Simulation summary

rhombohedral RhCoF₆ (space group R3̄, #148) was studied in CHGNet 0.3.0 (machine-learned potential), where its GH equals 16.60 GPa, its Hill Young's modulus EH equals 39.91 GPa, its C11 equals 40.07 GPa, its C12 equals 1.43 GPa, its C13 equals 19.52 GPa and its C33 equals 53.99 GPa.
A Ga substitutional on Ge in hexagonal Hf₂GeSb (space group P6₃/mmc, #194) (1 out of 8) was studied in r2SCAN meta-GGA, where its DOS near EF (about ±0.4 eV) equals 0.438 states/eV per atom.